Within r²SCAN, CuBeAlSi₂S₇ (space group P3₁) is found to have a shear modulus of 27 GPa and a modulus of elasticity of 69 GPa.
Within r2SCAN+rVV10, a F4̄3m ZnSe(100)/I4̄2m Cu₂CdGeSe₄(001) junction is found to have an interfacial work of separation of 0.999 J/m^2, a minimum atom–atom distance between film and substrate of 2.38 Å and a dipole-induced potential shift at the interface of 0.627 eV.
Within r2SCAN+rVV10 with HSE06 band edges, a Zn(0001) coating on corundum-type Al₂O₃(0001) is found to have a Φ_Bn of 5.14 eV.
A (111)-oriented surface of perovskite SrTaO₂N (space group I4/mcm) was studied in r²SCAN (remark: may be polar), where its surface energy equals 1.84 J/m^2.